Computed values

- silicon diffusion along the CSL heterointerface of Cu(111) and β-phase Si₃N₄(0001), 9:1 coincidence cell, rotation angle 0°, Si₃N₄ strained by -0.3% and -0.3%: r2SCAN (remark: this method missed its lab check; an idealized interface) vacancy-mediated migration barrier of substitutional Si on Cu sites along [1̄01], as an Si–vacancy pair 1.42 eV, vacancy-mediated migration barrier of substitutional Si on Cu sites along [12̄1], as an Si–vacancy pair 1.42 eV